Calculated properties

amorphous InGaZnO4, O atom (bonded to 2 In and 2 Zn; 3.48 Å from the defect) at an O vacancy (charge +2; the missing O was bonded to 2 In, 1 Ga and 1 Zn; nearest metals In at 2.3 Å, In at 2.3 Å, Zn at 2.5 Å, Ga at 2.9 Å and Ga at 3.2 Å) / LAK on r²SCAN geometries (remark: such values missed their lab check; a learned potential made the glass; the sign means little, as η is near 1) / oxygen-17 quadrupolar coupling C_Q 1.43 MHz